Computed values

Q: What does HSE06 give for Ag_Zn in B4 zinc(II) oxide (charge +1, spin 1, about Cs symmetry, nucleus: Zn with 4 O at 1.95 to 2.02 Å, 3.42 Å from the atom with the most spin, mean of 3 alike) (remark: the isotropic part lacks core polarization)?
A: The smallest-magnitude principal value of the ⁶⁷Zn hyperfine tensor is -4.27 MHz, the middle ⁶⁷Zn A-tensor principal value (ordered by magnitude) is -4.72 MHz and the zinc-67 hyperfine interaction along the principal axis of strongest coupling is -5.99 MHz.